At the r2SCAN ΔSCF on r2SCAN+rVV10 geometries level, a surface Al atom (bonded to 3 O, and to Cl of the adsorbate; 0.2 Å below the adsorbate-free surface's top heavy atom) beside reacted SiCl4 (split into Cl2Si (on O) and 2 × Cl (on Al)) on pristine surface of amorphous Al2O3 (coverage 0.90 per nm²) (remark: its lab check passed, but had no case like this; one small patch, and a learned potential made the glass; its calibration, in a metal, may not carry over; other products may be lower) shows a core-level Al 2p3/2 binding energy (from the vacuum level of the adsorbate-free surface, calibrated to one measured line) of 80.63 eV.